{"compound": "bilayer of a-HfO2 on top of a-In3GaZn2O8", "system": "Zn atom (bonded to 3 O at 1.86 to 1.92 Å; 1.3 Å from the defect's centre; 1.5 Å into the amorphous In3GaZn2O8 from the interface) at an O vacancy with added 2 H (charge +4; 0.3 Å into the amorphous In3GaZn2O8 from the interface) in a stack", "method": "HSE06", "remark": "one small model of the interface; includes a wider rearrangement of the stack; the passivant doesn't stay bonded at the defect", "intrinsic-atomic-orbital (IAO) charge of Zn (ground state) [e]": 1.49}